First-principles data

We ran isotropic Eliashberg theory in PBEsol on Bi₂Tl (Cmmm, no. 65) and found that its superconducting transition temperature from isotropic Eliashberg theory is 4.4 K. Experiment gives Bi2Tl (phase not stated) a superconducting temperature of 6.5 K.
We ran isotropic Eliashberg theory in PBEsol on SrSn5 (Immm) and found that its superconducting transition temperature from isotropic Eliashberg theory is 2.3 K.
When Rh₆LiSiP₃ (P-6m2, no. 187) is calculated with isotropic Eliashberg theory in PBEsol, the superconducting transition temperature from isotropic Eliashberg theory is 0.6 K.
When Al₄DyLa (F-43m, no. 216) is calculated with isotropic Eliashberg theory in PBEsol, the superconducting transition temperature from isotropic Eliashberg theory is 9.6 K.
When Nb₂Se (P4/nmm, no. 129) is calculated with isotropic Eliashberg theory in r2SCAN, the superconducting transition temperature from isotropic Eliashberg theory is 6.7 K.
We ran isotropic Eliashberg theory in PBEsol on LaRhGeSi (Cmcm) and found that its superconducting transition temperature from isotropic Eliashberg theory is 2.6 K.
We ran isotropic Eliashberg theory in PBEsol on ZnBaNa₂ (P4mm, no. 99) and found that its superconducting transition temperature from isotropic Eliashberg theory is 0.0 K.
When Ga₃InTlCu (P4/nmm, no. 129) is calculated with isotropic Eliashberg theory in r2SCAN, the superconducting transition temperature from isotropic Eliashberg theory is 2.9 K.
We ran isotropic Eliashberg theory in PBEsol on In₂Li₃ (R-3m, no. 166) and found that its superconducting transition temperature from isotropic Eliashberg theory is 0.0 K.
We ran isotropic Eliashberg theory in PBEsol on SrPt3Ga2 (P6/mmm) and found that its superconducting transition temperature from isotropic Eliashberg theory is 0.0 K.
When Ru₂ZrSi₂ (I4/mmm, no. 139) is calculated with isotropic Eliashberg theory in PBEsol, the superconducting transition temperature from isotropic Eliashberg theory is 0.3 K.
When Ti2InH2 (I4/mmm) is calculated with isotropic Eliashberg theory in r2SCAN, the superconducting transition temperature from isotropic Eliashberg theory is 0.1 K.
We ran isotropic Eliashberg theory in PBEsol on fluorite-type NbH₂ (Fm-3m, no. 225) and found that its superconducting transition temperature from isotropic Eliashberg theory is 0.4 K.
When HgHf₂ (I4/mmm, no. 139) is calculated with isotropic Eliashberg theory in PBEsol, the superconducting transition temperature from isotropic Eliashberg theory is 3.7 K.
We ran isotropic Eliashberg theory in PBEsol on Be₃Pd₂Sc (P6/mmm, no. 191) and found that its superconducting transition temperature from isotropic Eliashberg theory is 9.4 K.
When AlCaSi (P6₃/mmc, no. 194) is calculated with isotropic Eliashberg theory in r2SCAN, the superconducting transition temperature from isotropic Eliashberg theory is 3.4 K. When AlCaSi (phase not stated) is measured, the superconducting temperature is 8 K.